Computed values

* gas-phase dissociation Al(tBu) → Al + tBu: r2SCAN-D4//ωB97X-D3(BJ) (remark: not checked against measurements) bond dissociation energy at 0 K 2.14 eV
* non-crystalline SiO2 carrying 4.1 Si-CH3 moieties per nm², etch step (*O)3Si(CH3) + HCl(g) → (*O)2SiCl(CH3) + *OH (HCl breaking the Si-O back bond), at the Si that starts bonded to O at 1.62, O at 1.64, O at 1.67 and C at 1.85 Å, whose 1.62 Å bond breaks, 1.45 nm² cell: HSE06-D3(BJ)//r2SCAN+rVV10 (remark: one patch of a glass that a learned potential made; one site of one small amorphous model; the saddle covers only part of the step) theoretical gap between the highest occupied and lowest unoccupied levels of the thin slab at the TS, including surface states 6.72 eV